First-principles data

| crystal | case | theory | remark | Hf 4f7/2 binding energy (referenced to the vacuum level of the adsorbate-free surface, calibrated to one measured line) [eV] |
|---|---|---|---|---|
| clean (001)-oriented monoclinic HfO$_{2}$ surface | surface Hf atom (bonded to 5 O, and to Cl of the adsorbate; 0.9 Å below the adsorbate-free surface's top heavy atom) beside intact adsorbed TaCl5, coverage 0.95 per nm² | r2SCAN ΔSCF on r2SCAN+rVV10 geometries | its lab check passed, but had no case like this; the surface is metastable, as it has a lower form; its calibration, in a metal, may not carry over; at best metastable, as a reacted form is lower; less sure for a transition metal in a compound | 22.02 |